formula & case & method & remark & s-orbital spin population in the atom's PAW sphere [electrons] & atomic p spin population (PAW sphere) [electrons] & d contribution to the atomic spin moment inside the PAW sphere [electrons] \\
\hline
In-Ga-Zn oxide (amorphous, 4:1:1 metal atomic ratio) & In atom (neighbours O at 2.07, 2.16, 2.18, 2.23 and 2.27 Å; nearest metal In at 3.19 Å; 2.17 Å from the defect) at an O vacancy (charge +1; the missing O was bonded to 4 In; nearest metals In at 2.2 Å, In at 2.2 Å, In at 2.3 Å, In at 2.7 Å and In at 3.8 Å) & LAK on r²SCAN geometries & a learned potential made the glass; it may ionize in a larger cell; this form is never the stable one in HSE06 & 0.024 & 0.015 & 0.004 \\
In-Ga-Zn oxide (amorphous, 5:1:6 metal atomic ratio) & In atom (neighbours O at 2.10, 2.12, 2.13, 2.19 and 2.21 Å; nearest metal Zn at 2.97 Å; 4.06 Å from the defect) at an O vacancy (charge +1; the missing O was bonded to 1 In, 1 Ga and 2 Zn; nearest metals Ga at 1.9 Å, In at 2.0 Å, Zn at 2.0 Å, Zn at 2.8 Å and Zn at 2.9 Å) & LAK on r²SCAN geometries & a learned potential made the glass; it may ionize in a larger cell; this form is never the stable one in HSE06 & 0.003 & 0.001 & 0.000 \\
In-Ga-Zn oxide (amorphous, 2:1:3 metal atomic ratio) & In atom (neighbours O at 2.07, 2.16, 2.26, 2.29 and 2.60 Å; nearest metal Zn at 2.97 Å; 1.76 Å from the defect) with the most spin in its sphere at an O vacancy (charge +1; the missing O was bonded to 2 In and 2 Zn; nearest metals In at 1.8 Å, Zn at 1.8 Å, Zn at 2.4 Å, In at 2.4 Å and Zn at 3.7 Å) & HSE06 on r²SCAN geometries & a learned potential made the glass; it may ionize in a larger cell; this form is never the stable one in HSE06 & 0.127 & 0.078 & 0.007 \\
a-Ga-Zn-O (cation ratio Ga:Zn = 1:1) & Zn atom (neighbours O at 1.87, 1.92 and 1.97 Å; nearest metal Ga at 2.90 Å; 2.08 Å from the defect) at an O vacancy (charge +1; the missing O was bonded to 1 Ga and 2 Zn; nearest metals Ga at 1.8 Å, Zn at 2.1 Å, Zn at 2.2 Å, Ga at 2.9 Å and Ga at 3.3 Å) & r2SCAN & a learned potential made the glass; this form is never the stable one in HSE06 & 0.039 & 0.043 & 0.008 \\